{"formula": "CaVGe₃", "sg": "P6₃/mmc", "xc": "GAM", "remark": "doubtful: it includes the strain energy of another functional's geometry", "E_form [eV atom⁻¹]": -0.06}
{"formula": "MgPd₆Ga₈", "sg": "R3̄", "xc": "HSE06 hybrid DFT", "remark": "doubtful: it includes the strain energy of another functional's geometry", "E_form [eV atom⁻¹]": -0.70}
{"formula": "ScCu₂Al₃", "sg": "P6/mmm", "xc": "PET-OMat-S (machine-learned potential)", "E_form [eV atom⁻¹]": -0.33}
{"formula": "Ti₂SnN", "sg": "P6₃/mmc", "xc": "DFT-LDA", "remark": "doubtful: it includes the strain energy of another functional's geometry", "E_form [eV atom⁻¹]": -1.37}
{"formula": "CaScMg4Cu4", "sg": "P-1", "xc": "MACE-MPA-0 (machine-learned potential)", "E_form [eV atom⁻¹]": -0.07}
{"formula": "Ta4Nb4Co", "sg": "I4/mmm", "xc": "r2SCAN meta-GGA", "E_form [eV atom⁻¹]": 0.03}
{"formula": "Ru₅Ir₆Co", "sg": "Immm", "xc": "optPBE-vdW", "remark": "doubtful: it includes the strain energy of another functional's geometry", "E_form [eV atom⁻¹]": 0.00}
{"formula": "Al2PN", "sg": "Cm", "xc": "DFT (PBEsol)", "E_form [eV atom⁻¹]": -0.90}
{"formula": "WAlO₄", "sg": "I4₁/a", "xc": "AM05", "remark": "doubtful: it includes the strain energy of another functional's geometry", "E_form [eV atom⁻¹]": -2.37}
{"formula": "Mg₄Sc₅Ni", "sg": "P4/mmm", "xc": "r2SCAN meta-GGA", "E_form [eV atom⁻¹]": -0.13}
{"formula": "Ru₄Bi₇Pb", "sg": "Cm", "xc": "r2SCAN meta-GGA", "E_form [eV atom⁻¹]": 0.12}
{"formula": "beta-Li₃TaO₄", "xc": "r2SCAN meta-GGA", "E_form [eV atom⁻¹]": -2.71}
{"formula": "MgYPt₂Si₂", "sg": "P3̄m1", "xc": "DFT (PBEsol)", "E_form [eV atom⁻¹]": -0.98}
{"formula": "ScIn₃GaN₅", "sg": "Imm2", "xc": "MACE-MPA-0 (machine-learned potential)", "E_form [eV atom⁻¹]": -0.36}
{"formula": "In₄Te₃S", "sg": "Pm", "xc": "DFT (PBEsol)", "E_form [eV atom⁻¹]": -0.30}
{"formula": "YLuBi₂O₈", "sg": "C2", "xc": "HSE06 hybrid DFT", "E_form [eV atom⁻¹]": -2.00}
{"formula": "NdIrSi₃", "sg": "I4mm", "xc": "r2SCAN meta-GGA", "remark": "doubtful: it includes the strain energy of another functional's geometry", "E_form [eV atom⁻¹]": -0.88}
{"formula": "HfTiSe₄", "sg": "Pc", "xc": "SevenNet-l3i5+D3(BJ) (machine-learned potential)", "E_form [eV atom⁻¹]": -1.08}
{"formula": "HfTiNiSi₃", "sg": "Amm2", "xc": "optB86b-vdW", "remark": "doubtful: it includes the strain energy of another functional's geometry", "E_form [eV atom⁻¹]": -0.51}
{"formula": "Ti3VAl2C2", "sg": "P-3m1", "xc": "MS-B86bl", "remark": "doubtful: it includes the strain energy of another functional's geometry", "E_form [eV atom⁻¹]": -0.69}
{"formula": "CGe₃", "sg": "Pmmn", "xc": "WC", "remark": "doubtful: it includes the strain energy of another functional's geometry", "E_form [eV atom⁻¹]": 0.42}
{"formula": "HfZrO₃", "sg": "C2/m", "xc": "DFT (PBEsol)", "E_form [eV atom⁻¹]": -3.04}
{"formula": "LaAuAgGe₂", "sg": "I4̄m2", "xc": "PBEsol+D3(BJ)", "remark": "doubtful: it includes the strain energy of another functional's geometry", "E_form [eV atom⁻¹]": -0.61}
{"formula": "orthorhombic AgInS₂", "xc": "r2SCAN+D4", "E_form [eV atom⁻¹]": -0.63}
{"formula": "Ge₂Si₇C₃", "sg": "Cm", "xc": "vdW-DF2", "remark": "doubtful: it includes the strain energy of another functional's geometry", "E_form [eV atom⁻¹]": 0.34}
{"formula": "Cd₄HgS₂Te₂Se", "sg": "Cm", "xc": "r2SCAN meta-GGA", "E_form [eV atom⁻¹]": -0.57}
{"formula": "beta-Mn₃Al₉Si", "xc": "DFT-LDA", "remark": "doubtful: it includes the strain energy of another functional's geometry", "E_form [eV atom⁻¹]": -0.29}
{"formula": "Zr3Nb2N5", "sg": "C2/m", "xc": "r2SCAN+SOC", "E_form [eV atom⁻¹]": -1.63}
{"formula": "Ta4Ir5Zn", "sg": "P4/mmm", "xc": "r2SCAN meta-GGA", "E_form [eV atom⁻¹]": -0.58}
{"formula": "In₂B₅N₇", "sg": "Cm", "xc": "DFT (PBEsol)", "E_form [eV atom⁻¹]": -0.53}
{"formula": "Ga3Al2P2As3", "sg": "C2", "xc": "DFT-LDA", "remark": "doubtful: it includes the strain energy of another functional's geometry", "E_form [eV atom⁻¹]": -0.42}
{"formula": "Sr₆SeTe₅", "sg": "C2/m", "xc": "r2SCAN meta-GGA", "E_form [eV atom⁻¹]": -2.09}